rVV10 predicts that ordered WSe0.75S0.25Te (space group Cm) has a formation energy of -0.25 eV/atom.